Calculations on CrInF3 (P-1, No. 2) with r2SCAN+U+rVV10 yield a minimum Cr–F interatomic distance of 1.92 Å and a minimum In–F interatomic distance of 2.37 Å.

With r²SCAN, we obtain for AgCa2TeO6 (P1, No. 1) a minimum Te–O interatomic distance of 1.89 Å, a minimum Ag–O interatomic distance of 2.14 Å and a minimum Ca–O interatomic distance of 2.26 Å.

Calculations on Al7Ta8 (P42/mnm, No. 136) with r²SCAN yield a closest Ta–Ta contact distance of 2.62 Å, a closest Al–Al contact distance of 2.69 Å and a minimum Ta–Al interatomic distance of 2.72 Å.

Calculations on FrZnCmTe3 (Cmcm, No. 63) with r2SCAN+rVV10 yield a minimum Zn–Te interatomic distance of 2.64 Å, a nearest-neighbour distance d(Cm–Te) of 3.10 Å and a minimum Fr–Te interatomic distance of 3.88 Å.